compound & case & theory & reverse activation barrier from the separately adsorbed products [eV] & E$_{a}$,app (from the gas-phase reactant) [eV] \\
\hline
the reaction IrH(PF3)4* → Ir(PF3)4* + H* on Ir(111) precovered with 5.0 P per nm² & 1.61 nm² cell & RPBE//rev-vdW-DF2 & 1.27 & 1.99 \\